First-principles data

We ran PBEsol on Au2In6Sn (space group P-3m1) (+2.4% biaxial strain in the (0001) plane, other dimensions held) and found that its direction-averaged in-plane stress σ<sub>ip</sub> (positive for tension) is 2.726 GPa.